Na2Li3SbO5 (Cm) by PBEsol => energy of mixing from Li5SbO5 and Na5SbO5 in the C2/m structure 56.41 meV/atom